Computed values

BaDyCuTe3 (Cmcm), (0 0 1) surface plane | r²SCAN+rVV10 | specific surface energy 0.61 J m⁻²
K4SrI6 (R-3c), (02-21) surface | r²SCAN+rVV10 | specific surface energy 0.23 J m⁻²
Mo5Mn6Si8 (Pnma), (0 0 1) surface plane | r2SCAN | specific surface energy 2.09 J m⁻²
ScZr5N4 (C2/m), (1 1 -2) surface plane | r2SCAN | specific surface energy 1.56 J m⁻²
PdBi (P6_3/mmc), (21-30) surface plane | r2SCAN | specific surface energy 0.76 J m⁻²
Na6PdSn2 (R-3m), (10-11) surface plane | r2SCAN | specific surface energy 0.31 J m⁻²
ScRu2Sb (Fm-3m), (331) surface | r²SCAN+rVV10 | specific surface energy 2.39 J m⁻²
Ca2AgSbO6 (P21/c), (112) surface | r²SCAN+rVV10 | specific surface energy 1.09 J m⁻²